Calculated properties

We ran Boltzmann equation in r2SCAN+U on MoLaO3 (#62) (temperature: 300) and found that its mean width of the phonons, as a share of their frequency, at 300 K by the Boltzmann equation in r2SCAN+U is 2.20 % and its share of the lattice thermal conductivity that is tunnelling between modes at 300 K by the Boltzmann equation in r2SCAN+U is 7.16 %.
When Ni4MgO8 (#166) (temperature: 300) is calculated with Boltzmann equation in r2SCAN+U, the mean width of the phonons, as a share of their frequency, at 300 K by the Boltzmann equation in r2SCAN+U is 0.57 % and the share of the lattice thermal conductivity that is tunnelling between modes at 300 K by the Boltzmann equation in r2SCAN+U is 0.91 %.
We ran Boltzmann equation in r2SCAN+U on TiNiTeO6 (#149) (temperature: 300) and found that its mean width of the phonons, as a share of their frequency, at 300 K by the Boltzmann equation in r2SCAN+U is 1.71 % and its share of the lattice thermal conductivity that is tunnelling between modes at 300 K by the Boltzmann equation in r2SCAN+U is 3.35 %.
We ran Boltzmann equation in r2SCAN+U on Cu7LaO12 (#204) (temperature: 300) and found that its mean width of the phonons, as a share of their frequency, at 300 K by the Boltzmann equation in r2SCAN+U is 0.90 %.
When GeV3O9 (#130) (temperature: 300) is calculated with Boltzmann equation in r2SCAN+U, the mean width of the phonons, as a share of their frequency, at 300 K by the Boltzmann equation in r2SCAN+U is 5.82 % and the share of the lattice thermal conductivity that is tunnelling between modes at 300 K by the Boltzmann equation in r2SCAN+U is 33.76 %.
We ran Boltzmann equation in r2SCAN+U on CoCs3Br5 (#140) and found that its mean width of the phonons, as a share of their frequency, at 300 K by the Boltzmann equation in r2SCAN+U is 12.94 %.
When Ni3Na2O6 (#12) (temperature: 300) is calculated with Boltzmann equation in r2SCAN+U, the mean width of the phonons, as a share of their frequency, at 300 K by the Boltzmann equation in r2SCAN+U is 1.03 % and the share of the lattice thermal conductivity that is tunnelling between modes at 300 K by the Boltzmann equation in r2SCAN+U is 3.46 %.
When Rb2NaCuF6 (Fm-3m) (temperature: 300) is calculated with Boltzmann equation in r2SCAN+U, the mean width of the phonons, as a share of their frequency, at 300 K by the Boltzmann equation in r2SCAN+U is 4.98 % and the share of the lattice thermal conductivity that is tunnelling between modes at 300 K by the Boltzmann equation in r2SCAN+U is 7.53 %.
When Ta8Cr3O24 (#10) (temperature: 300) is calculated with Boltzmann equation in r2SCAN+U, the mean width of the phonons, as a share of their frequency, at 300 K by the Boltzmann equation in r2SCAN+U is 2.19 % and the share of the lattice thermal conductivity that is tunnelling between modes at 300 K by the Boltzmann equation in r2SCAN+U is 8.86 %.
When MgFeBr4 (P-1) (temperature: 300) is calculated with Boltzmann equation in r2SCAN+U+rVV10, the mean width of the phonons, as a share of their frequency, at 300 K by the Boltzmann equation in r2SCAN+U is 3.80 % and the share of the lattice thermal conductivity that is tunnelling between modes at 300 K by the Boltzmann equation in r2SCAN+U is 4.92 %.
We ran Boltzmann equation in r2SCAN+U on Mn3Se4O12 (#14) (temperature: 300) and found that its mean width of the phonons, as a share of their frequency, at 300 K by the Boltzmann equation in r2SCAN+U is 2.80 % and its share of the lattice thermal conductivity that is tunnelling between modes at 300 K by the Boltzmann equation in r2SCAN+U is 20.00 %.
We ran Boltzmann equation in r2SCAN+U on monoclinic sodium nickel oxide (temperature: 300, grain: 20) and found that its mean width of the phonons, as a share of their frequency, at 300 K by the Boltzmann equation in r2SCAN+U is 1.64 % and its share of the lattice thermal conductivity that is tunnelling between modes at 300 K by the Boltzmann equation in r2SCAN+U is 1.25 %.